Calculations on one impact of a neutral 75 eV Ar atom on Si(100)-(2×1), with one Cl on each dimer atom (incident along the normal, aimed at a point 0.1 Å from the highest atom, which is Cl, on a line that passes 0.10 Å from Cl 1.9 Å above the top and 0.67 Å from Si at the top, slab at 0 K) with r²SCAN molecular dynamics (remark: one trajectory, not a mean) yield a closest approach of the projectile to any Cl atom of 1.22 Å, a closest approach of the projectile to any Si atom of 2.92 Å, a greatest recoil energy of any of the slab's Si atoms of 29.63 eV and a greatest recoil energy of any of the slab's Cl atoms of 49.39 eV.